{"formula": "tetragonal Au₂RhY", "sg": "P4/mmm", "case": "point defect Hf_Y, 1 in 8", "xc": "r2SCAN+SOC", "electronic density of states near the Fermi level (within about 0.4 eV) [states/eV per atom]": 0.219}